First-principles data

At the scalar-relativistic ωB97M-V level, the isolated neutral Cs–Pt diatomic system (lowest potential curve found, separated-atom asymptote set to zero) (remark: not checked against measurements; lacks spin-orbit coupling, which matters here) shows an interaction energy ΔE$_{int}$ at 2 Å of 0.658 eV, an interaction energy ΔE$_{int}$ at 2.2 Å of -1.519 eV and an interaction energy ΔE$_{int}$ at 2.4 Å of -2.188 eV. At the scalar-relativistic MP2 level, the isolated neutral Be–O diatomic system (lowest potential curve found, separated-atom asymptote set to zero) (remark: not checked against measurements) shows an interaction energy ΔE$_{int}$ at 0.05 Å of 6743.6 eV, an interaction energy ΔE$_{int}$ at 0.15 Å of 1387.5 eV, an interaction energy ΔE$_{int}$ at 0.2 Å of 818.4 eV, an interaction energy ΔE$_{int}$ at 0.25 Å of 515.0 eV, an interaction energy ΔE$_{int}$ at 0.3 Å of 341.1 eV and an interaction energy ΔE$_{int}$ at 0.35 Å of 236.5 eV.